Simulation summary

[r²SCAN] TiNi₂O₄ [Fd3̄m]: electron band mass = 2.20 mₑ
[r²SCAN+rVV10] AlB₃N₄ [C2/m]: electron band mass = 0.90 mₑ
[PBE] LuH₃O₃ [P6₃], -3% isotropic strain within the (112̄0) plane: electron band mass = 0.47 mₑ
[PBE] RbCl [Fm3̄m], using the KCl cell parameters: electron band mass = 0.40 mₑ [experiment: unstrained RbCl (Fm-3m): electron mass = 1 m_e (polaron mass, low magnetic field, approximate, cyclotron resonance)]
[PBE] AlGa₂InP₄ [Pm], uniaxially strained by +2% along [001]: electron band mass = 0.19 mₑ
[PBE] Cd2SSe [Cm], +4.5% shear strain between [100] and [010]: electron band mass = 0.08 mₑ
[PBEsol] Ba3ZrTi2O9 [Pmm2], -1.6% uniaxial strain along [010]: electron band mass = 0.73 mₑ
[rev-vdW-DF2] Ge₂SSe [Pmn2₁], +1.2% isotropic strain within the (010) plane (remark: doubtful): electron band mass = 0.28 mₑ
[AM05] Al2ScN3 [P3m1], +4.5% uniaxial strain along [1-100], other dimensions held: electron band mass = 0.83 mₑ
[LDA] Al₃GaB₂As₆ [Cm], -1% isotropic strain within the (001) plane: electron band mass = 0.21 mₑ
[PBEsol] CaCl2-type CaBr2 [Pnnm], +1% uniaxial strain along [010]: electron band mass = 0.77 mₑ
[r²SCAN] Pd3P2S8 [P-3m1]: electron band mass = 1.13 mₑ